## InP(210) surface
r2SCAN+rVV10 results
specific surface energy: 1.1 J m⁻²
measured: InP (F-43m): surface energy = 0.86 J/m² ((110) face, fracture surface energy)

## full-Heusler Ga2RhLi(331) surface
r2SCAN+rVV10 results
specific surface energy: 1.3 J m⁻²

## CuSr2O2I(0001) surface (R-3m, rhombohedral), same facet, different termination
r2SCAN+rVV10 results
remark: may be polar
specific surface energy: 1.3 J m⁻²

## GaBaGeH(01-11) surface (P3m1, trigonal)
r2SCAN+rVV10 results
remark: may be polar
specific surface energy: 1.0 J m⁻²

## LiSc2Tc (Fm-3m), (111) surface
DFT (r2SCAN) results
specific surface energy: 1.3 J m⁻²

## Si31P(100) surface (I-43m, cubic)
DFT (r2SCAN) results
specific surface energy: 1.4 J m⁻²

## AlB2-type TaB2(11-22) surface
r2SCAN+rVV10 results
specific surface energy: 2.0 J m⁻²

## Sn3Li(103) surface (I4/mmm, tetragonal)
r2SCAN+rVV10 results
specific surface energy: 0.5 J m⁻²